SCAN run on rhombohedral Sb [R-3m] finished: longitudinal elastic wave velocity = 3.69 km/s, transverse speed of sound = 2.14 km/s, Debye temperature T_D = 218 K; vs experimental value: longitudinal speed of sound 3140 m/s (α-As type), transverse speed of sound 1800 m/s (295 K), Debye temperature 210 K (approximate value)
revPBE run on FeSi2 [Cmce] finished: longitudinal elastic wave velocity = 8.36 km/s, transverse speed of sound = 5.06 km/s, Debye temperature T_D = 714 K; vs experimental value: Debye temperature 618 K (β, powder, 300 to 850 K, from temperature dependence of Mössbauer absorption area, Mössbauer f-factor)